{"compound": "S for Si in plane 1 (site 7, with 5 Ti and 2 Si as neighbours) at a contact of amorphous Ti0.50Si0.50 on Si, wide sample 3", "method": "a tunnelling model on r²SCAN (VASP, unrelaxed)", "log base 10 of the area-specific contact resistance in Ω cm²": -9.36}
{"compound": "Si migration along O-Si⁴⁺-O in amorphous SiO2 (model A, around site 80, Si-O-Si angles 138° and 171°)", "method": "hybrid DFT (HSE06)", "form. energy w.r.t. the atom in c-Si [eV]": 3.78, "reaction energy of the hop [eV]": 0.281, "E_mig [eV]": 0.596}
{"compound": "P for Si in plane 2 (site 4, with 1 Ni, 2 Ge and 2 Si as neighbours) at a contact of amorphous Ni0.50(Si,Ge)0.50 on Si0.5Ge0.5, sample 4", "method": "r²SCAN (our DFT code, on VASP's structure)", "segregation energy relative to the bulk [eV]": -1.07, "ΔΦ_Bn [eV]": -0.151}
{"compound": "As for Si in the film (site 13, with 6 Ti and 2 Si as neighbours) at a contact of amorphous Ti0.50Si0.50 on Si, sample 6", "method": "a tunnelling model on HSE06 + SOC", "log base 10 of the area-specific contact resistance in Ω cm²": -9.19}
{"compound": "O/Re(0001) at +3% strain", "method": "the mean of r²SCAN and BEEF-vdW", "adsorption energy of atomic oxygen at 1/4 monolayer coverage [eV]": -3.76, "adsorption energy E_ads of the O added between 1/4 and 1/2 ML [eV]": -3.63, "work function change at 1/4 ML [eV]": 0.095, "perpendicular O vibrational frequency at 1/4 ML [cm⁻¹]": 518, "energy change ΔE for reversing the order of the top two layers beneath an oxygen adlayer [eV per atom]": 0.00}
{"compound": "sample 2 of the contact of amorphous Co0.50Si0.50 on silicon with Si replaced by Sn at plane 3, site 3 (4 Si neighbours)", "method": "HSE06 + SOC", "segregation energy relative to the bulk [eV]": 0.00832, "ΔΦ_Bn [eV]": -0.0234}
{"compound": "a Σ11(332) grain boundary in Mo, second form", "method": "PET-MAD (a learned potential)", "grain boundary energy [J/m2]": 2.11, "grain boundary excess volume [Å]": 0.206}
{"compound": "Al for Si in plane 1 (site 2, with 3 Ti and 4 Si as neighbours) at a contact of amorphous Ti0.62Si0.38 on Si, sample 2", "method": "DFT (r2SCAN)", "volume change on adding the dopant [Å^3]": 2.98, "E_res after dopant removal [eV]": 0.00070, "magnitude of the volume change remaining once the dopant is removed [Å^3]": 0.19}
{"compound": "O/Zr(0001) system after a total O2 exposure of 3 L at T = 600 K", "method": "kinetic Monte Carlo on the mean of r²SCAN and BEEF-vdW", "coverage of adsorbed oxygen [ML]": 0.21}
{"compound": "O2 on (0001)-oriented hafnium with an oxygen adlayer of 1/2 monolayer", "method": "PET-MAD (a learned potential)", "activation energy for O2 dissociation [eV]": 0.00, "dissociative ΔE_ads of O2 [eV]": -13.4}
{"compound": "Ga for Si in the film (site 5, with 6 Ti and 2 Si as neighbours) at a contact of amorphous Ti0.50Si0.50 on Si, sample 6", "method": "r²SCAN (VASP, relaxed)", "segregation energy relative to the bulk [eV]": -0.464, "ΔΦ_Bn [eV]": 0.0164, "volume change on adding the dopant [Å^3]": 0.879}
{"compound": "Ge hopping along Ge(for Si⁰)-C(for Si¹⁺)-NH(for O) at a Si(110)/SiO2 interface, model A (entry 46: Si-Si 2.36 Å, Si-O-Si 146°) at +1.4% strain", "method": "r²SCAN (VASP, on a learned potential's structure, spin orbit: False)", "reaction energy of the hop [eV]": -1.23, "E_mig [eV]": 2.01}
{"compound": "O on the W(110)-supported Ir monolayer with an interlayer of Cd", "method": "PET-MAD (a learned potential)", "adsorption energy of atomic oxygen at 1/4 monolayer coverage [eV]": -4.11, "adsorption energy E_ads of the O added between 1/4 and 1/2 ML [eV]": -2.86, "differential O chemisorption energy (1/2 → 1 ML) [eV]": -1.55, "perpendicular O vibrational frequency at 1/4 ML [cm⁻¹]": 450}
{"compound": "Ru (20-23) grain boundary with interstitial O at sites 1 and 3 and substitutional O at the tight site", "method": "PET-MAD (a learned potential)", "segregation energy normalized by the number of defects [eV]": -1.23, "grain boundary energy [J/m2]": -0.44, "grain boundary excess volume [Å]": 0.944}
{"compound": "substitutional antimony dopant at the amorphous-Ti0.50Si0.50-on-Si contact (wide sample 6, atomic layer 1, Si site 5, neighbouring atoms: 1 Ti and 4 Si)", "method": "a tunnelling model on r²SCAN (VASP, relaxed, force limit: 0.01)", "log base 10 of the area-specific contact resistance in Ω cm²": -9.22}
{"compound": "sample 4 of the contact of amorphous Ti0.50Ge0.50 on germanium with Ge replaced by S at plane 1, site 3 (4 Ge neighbours)", "method": "PET-MAD (a learned potential, unrelaxed)", "segregation energy relative to the bulk [eV]": -0.602}